Compound  Symmetry  Case  Functional  Remark  Result
amorphous InGaZn4O7 capped with amorphous HfO2  -  O atom (bonded to 3 Hf at 2.03 to 2.19 Å; 3.1 Å from the defect's centre; 3.4 Å into the amorphous HfO2 from the interface) at an O vacancy with added H (charge +3; 5.1 Å into the amorphous HfO2 from the interface) in a stack  hybrid DFT (HSE06)  one small model of the interface; includes a wider rearrangement of the stack; atoms move off their sites; the passivant doesn't stay bonded at the defect; the defect has rebonded away from its first site  ground-state intrinsic atomic orbital (IAO) charge on the oxygen atom -0.75 e
romarchite (SnO)  -  (N_O–V_O) defect complex, charge -1, C1 but nearly C2 symmetry, atom: the defect's N, with 4 Sn as neighbours  DFT (r2SCAN)  -  Einstein frequency along the stiffest axis (all other atoms fixed) 523 1/cm; ν̃_E (intermediate-stiffness axis, all other atoms fixed) 477 1/cm; ν̃_E (softest axis, all other atoms fixed) 445 1/cm
bilayer of GaSe-type Ga2SeTe (Se-Ga-Ga-Te from the bottom) on ZrSe2 in AbC AbbA stacking  -  sites lettered from the bottom, anions in capitals, strained to a common lattice  HSE06 on r²SCAN+rVV10 geometries  not checked against measurements  E_VBM(Γ) − E_vac (top side) -5.322 eV; VBM weight on layer 1 from the bottom 0.00 %; VBM weight on layer 2 from the bottom 100 %; E_C(M) − E_vac,top -4.631 eV; fraction of the CBM state localized on layer 1 from the bottom 98 %; fraction of the CBM state localized on layer 2 from the bottom 2 %
amorphous SiO2 capped with amorphous HfO2  -  Si atom (bonded to 3 O at 1.67 to 1.71 Å; 2.2 Å from the defect's centre; 0.9 Å into the amorphous SiO2 from the interface) at an O vacancy with added 2 H (charge -2; 1.1 Å into the amorphous HfO2 from the interface) in a stack  HSE06 ΔSCF  atoms' shifts narrowly missed their lab check; one small model of the interface; the frozen core made Si's shifts 12% too large in test molecules  ΔBE(Si 2p) vs. the interior mean of defect-free amorphous SiO2 -2.28 eV
amorphous 2:1:3 indium-gallium-zinc oxide  -  Zn atom (neighbours O at 1.93, 1.96, 2.05 and 2.08 Å; nearest metal Zn at 2.94 Å), defect-free, quenched sample 7  DFT (r2SCAN)  not checked against measurements; a learned potential made the glass  Zn 1s XPS binding energy shift (initial-state approximation) referenced to the mean of all Zn sites in the defect-free film 0.00 eV
diffusion of B along the fcc Cu Σ5 (210)[001] symmetric tilt GB  -  -  RPBE  the same calculation in r2SCAN missed its lab check  energy barrier for interstitial boron migration parallel to [001] 0.83 eV
2H-AlN  -  Re_Al, net spin 5 μB at charge -1 and 4 μB at charge -2, in a metastable form at charge -2  HISS  such values missed their lab check  vertical emission energy for radiative electron capture at charge state -1 0.05 eV; optical ionization energy (vertical) for electron detrapping from charge -2 1.70 eV; vertical emission energy for radiative capture of a hole by the defect in charge state -2 4.91 eV; vertical absorption energy for exciting a valence band electron to the defect at charge -1 6.57 eV
gaseous CCl3Br  -  name: bromotrichloromethane  binary-encounter-Bethe (BEB) theory on G0W0 levels//ωB97X-D3(BJ)  not checked against measurements  total cross section for ionization by electron impact at 100 eV 15.2 Å²; total cross section for ionization by electron impact at 200 eV 11.7 Å²; total cross section for ionization by electron impact at 500 eV 6.64 Å²; total cross section for ionization by electron impact at 1000 eV 3.97 Å²
amorphous indium zinc oxide with an atomic In:Zn ratio of 2:1  -  In atom (bonded to 6 O; 3.92 Å from the defect) at an O vacancy holding one H (charge +1; as H on metal; the missing O was bonded to 3 In and 1 Zn; nearest metals In at 2.1 Å, Zn at 2.4 Å, In at 2.6 Å, In at 2.7 Å and In at 3.0 Å)  LAK on r²SCAN geometries  such values missed their lab check, which had only other elements; a learned potential made the glass; includes a lasting rearrangement of the glass  indium-115 quadrupolar coupling C_Q -151 MHz
gaseous Hf(CH3O)2(OH)2  -  -  ωB97X-D3(BJ)  -  total dipole moment 0.10 D
4H-SiC  -  (B_C–Be_Si) defect complex, 4H polytype, charge 0, spin 1/2, on the hexagonal site of Si and the quasi-cubic site of C, about Cs symmetry, nucleus: C with 4 Si at 1.87 to 1.90 Å, 3.12 Å from the atom with the most spin, mean of 2 alike  hybrid DFT (HSE06)  this charge is never the stable one; probably depends on the cell's size  isotropic ¹³C hyperfine coupling constant 3.32 MHz; dipolar ¹³C hyperfine coupling constant T (A∥ = a_iso + 2T) 4.62 MHz; spin-up minus spin-down electron count in the atom's Voronoi cell 0.040 electrons; net s-electron spin within the atom's projector augmented-wave sphere 0.001 electrons; p-orbital spin population in the atom's PAW sphere 0.025 electrons
atomic Cl adlayer on Al-terminated NiAl(100)  -  1.0 nm² cell  rev-vdW-DF2  not checked against measurements  integral formation energy per adsorbate at 10.0 nm⁻², referred to gaseous Cl2 -2.54 eV; integral formation energy per adsorbate at 12.1 nm⁻², referred to gaseous Cl2 -2.16 eV
cubic Al3Sc  Pm-3m  Y_Sc  DFT (r2SCAN)  not checked against measurements  heat of solution of yttrium (references: bulk Y and bulk Sc) 0.32 eV
reaction Co(iPr-amd)* + O* → Co* + CH3CH(CH3)NC(CH3)(O)NCH(CH3)CH3* on Co(0001)  -  iPr-amd: N,N'-diisopropylacetamidinate  RPBE//rev-vdW-DF2  this method puts whole depositions too far uphill  reaction energy for separately adsorbed reactants and products 1.86 eV
interstitial W in amorphous Ta3N5  -  charge +3, Fermi level at mid-gap, mean over cells' lowest sites  DD-PBE0 on r²SCAN geometries  not checked against measurements; a learned potential made the glass; charge or spin leaves the guest in some cells; an electronic state is unsure; the glass settled further in some cells  solution energy relative to an isolated W atom -11.01 eV
amorphous indium gallium oxide with an atomic In:Ga ratio of 1:2  -  O atom (bonded to 2 In and 1 Ga at 1.80 to 2.22 Å), defect-free, quenched sample 7  r²SCAN with semicore states  such values missed their lab check; a learned potential made the glass  NQCC C_Q for ¹⁷O 4.32 MHz
freestanding (001)-oriented tetragonal Hf0.5Zr0.5O2 (P42/nmc) thin film with a thickness of 8 cation layers  -  indexed on a 3.6 × 3.6 × 5.2 Å cell, Hf and Zr in alternate planes, with 2 × (O replaced by 2 F) on each face per 26 Å² cell  r²SCAN on r²SCAN+rVV10 geometries  not checked against measurements; it may have no barrier to the lower form; only metastable  surface energy (mean of both faces, relative to the crystal and free HF and H2O at 0 K) -1.0 J/m2; ΔE vs. bulk m-phase (P21/c) and free HF and H2O at 0 K -87.4 meV per cation; substitution energy per O replaced with 2 F, relative to the clean slab, with HF as reactant and H2O as by-product (negative if exothermic) -1.946 eV; absolute value of the vacuum-level discontinuity across the film 0.04 eV
CdTe (F-43m) with Al replacing 3.12% of the Cd atoms (4.5×10²⁰ cm⁻³)  -  periodic array of neutral dopants, at the undoped r2SCAN+rVV10 lattice, no spin-orbit coupling  HSE06 on r²SCAN geometries  not checked against measurements  number of conduction electrons per impurity atom 1; computed bandgap of the undoped material 1.543 eV
InP  F-43m  ordered alloy with Si substituting for 1 of 8 P atoms, neutral In8P7Si cell of symmetry F-43m, in shear on (111) along [11-2], other stresses relaxed  RPBE  -  shear stress based on instantaneous area at a shear strain γ of 42% 3.95 GPa
dissociation of adsorbed SiH4 into adsorbed SiH3 and H on PF3-precovered Co/Si-terminated CoSi(100) (4.3 PF3/nm²)  -  1.17 nm² cell  optB88-vdW//rev-vdW-DF2  the same calculation in rev-vdW-DF2 missed its lab check on clean surfaces' barriers; the clean surface's value is doubtful  ΔE_TS relative to the clean surface (gas-phase reference for both) 0.03 eV
diamond cubic Si  -  (Au_Si–Sb_Si) defect complex, charge -1, spin 1/2, about Cs symmetry, nucleus: Sb with 3 Si at 2.53 Å and 1 Au at 2.64 Å, part of the defect, 2.64 Å from the atom with the most spin  hybrid DFT (HSE06)  the isotropic part lacks core polarization  A(¹²¹Sb) principal value (smallest in magnitude) -90.5 MHz; principal component of the ¹²¹Sb hyperfine A tensor with the middle absolute value -92.2 MHz; largest-magnitude principal value of the ¹²¹Sb hyperfine tensor -96.1 MHz
gaseous C2N2  -  name: cyanogen  binary-encounter-Bethe (BEB) theory on G0W0 levels//ωB97X-D3(BJ)  not checked against measurements  electron-impact ionization rate constant (Maxwellian EEDF, T_e = 2 eV) 3.2e-17 m³/s; electron-impact ionization rate constant (Maxwellian EEDF, T_e = 3 eV) 4.6e-16 m³/s; electron-impact ionization rate constant (Maxwellian EEDF, T_e = 5 eV) 4.5e-15 m³/s; electron-impact ionization rate constant (Maxwellian EEDF, T_e = 10 eV) 3.1e-14 m³/s
amorphous indium gallium oxide with an atomic In:Ga ratio of 3:1  -  O atom (neighbours Ga at 1.86 Å (which has 4 O), In at 2.23 Å (5 O), In at 2.26 Å (6 O), In at 2.59 Å (6 O); 2.4 Å from the defect) at an O vacancy (charge +2; the missing O was bonded to 3 In and 1 Ga; nearest metals In at 1.9 Å, In at 2.2 Å, Ga at 2.4 Å, In at 2.6 Å and In at 3.3 Å)  LAK with a full core hole on r²SCAN geometries  such values missed their lab check; a learned potential made the glass  O K-edge XANES onset shift (same atom, with defect minus without) -0.46 eV; O K-edge absorption centroid shift relative to the same atom without the defect -0.67 eV
GaP (F-43m) with Cd replacing 1.56% of the Ga atoms (3.9×10²⁰ cm⁻³)  -  periodic array of neutral dopants, at the undoped r2SCAN lattice, no spin-orbit coupling  LAK on r²SCAN geometries  not checked against measurements  depth of the Fermi level below the VBM (pristine host, same hole density, compensating jellium) 0.131 eV
F interstitial in an amorphous Ga-Zn mixed oxide (Ga:Zn = 1:2 by moles of metal)  -  charge -1, as a fluoride ion, with F bonded to Zn at 1.91 Å, Zn at 2.11 Å, Zn at 2.32 Å  DFT (r2SCAN)  a learned potential made the glass  highest harmonic vibrational frequency of the defect atoms (host fixed) 444 1/cm; net atomic charge of that F from Bader analysis -0.80 e
AlI3 adsorbed on Al-terminated Al3Ti(110) precovered with 17.9 Ti per nm²  -  1.4 nm² cell  rev-vdW-DF2  the surface itself rearranges; the program warned about an electronic state; an adsorbate has partly split; it may split as it lands  net charge of the adsorbed species by Bader analysis -1.57 e; adsorption-induced work function shift Δφ -0.12 eV; maximum harmonic vibrational wavenumber of the adsorbate 169 1/cm
zinc-blende ZnS  F-43m  S_Zn, charge +1, Cs but nearly C2v symmetry  HSE06 at r²SCAN's lattice  -  interatomic distance d_S–S from the defect S, averaged over 2 adjacent S atoms (single-k-point calculation, 64-site supercell) 2.095 Å
clean InAs(110)  -  etch step *AsH + HF(g) → F (on 1 In) + *AsH-H (HF splitting its H-F bond; once the site has reacted with 1 HF), 1.57 nm² cell  RPBE//r²SCAN+rVV10  not checked against measurements; a higher saddle may lie on the way; the product is barely a minimum; the saddle covers only a later part of the step; the saddle covers only part of the step  reverse barrier 0.06 eV
β-Si3N4(10-10) surface terminated with 4.5 NH2 and 4.5 NH per nm²  -  gain peak (mostly the antisymmetric C-H stretch of CH3 bonded to N; the higher in wavenumber of 2 such) in the infrared difference spectrum (after less before, reacting groups only, field normal to the surface, 20 cm-1 line width) of the step N-H* + Hf(NMe2)4 → N-Hf(NMe2)3* + HNMe2, 1.3 nm² cell  r²SCAN+rVV10  not checked against measurements; the product may have lower forms  increase in infrared intensity per cell (equivalent single line of the same height) 19 km/mol
monoclinic (P21/c) ZrO2 with Na on 6.25% of the cation sites and compensating vacancies on 4.69% of the O sites  -  stress-free, one quasi-random Zr30Na2O61 cell  HSE06 on r²SCAN+rVV10 geometries  not checked against measurements  computed bandgap energy (counting any defect levels) 5.1 eV
monoclinic ZrO2  -  (Cl_O–N_O) defect complex, charge -1, spin 1/2, on the O site with 4 Zr at a mean 2.21 Å and the O site with 3 Zr at a mean 2.09 Å, about C1 symmetry, nucleus: O with 4 Zr at 2.10 to 2.31 Å, 2.1 Å from the atom with the most spin  hybrid DFT (HSE06)  -  isotropic ¹⁷O hyperfine constant A_iso 1.61 MHz; anisotropic ¹⁷O hyperfine coupling constant b (A∥ = a + 2b) -6.65 MHz; C_Q(¹⁷O) -0.43 MHz; asymmetry parameter of the electric-field-gradient (EFG) tensor 0.17; spin-up minus spin-down electron count in the atom's Voronoi cell 0.071 electrons; p-orbital spin population in the atom's PAW sphere 0.015 electrons
cubic Mg3CdTe4  P-43m  Bi_Mg, an ordered alloy  r²SCAN+rVV10 with HSE06 band edges  such peaks were too low in GaN  E_em (radiative h⁺ capture, initial charge 0) 1.06 eV